First-principles data

According to r²SCAN, from the optical spectrum, InMg₂Li₂ [R3̄m] has a plasma energy of the free electrons of 5.24 eV.

At the PBEsol, from the optical spectrum level, half-Heusler MgNiSb [F-43m] (wavelength: 250, thickness: 10) shows a plasma energy of the free electrons of 5.90 eV.

At the r²SCAN, from the optical spectrum level, Cd₂PdSr₆ [P6̄2m] shows a plasma energy of the free electrons of 2.52 eV.

According to r²SCAN, from the optical spectrum, Sr2PbSi2 [Cmmm] has a plasma energy of the free electrons of 4.01 eV.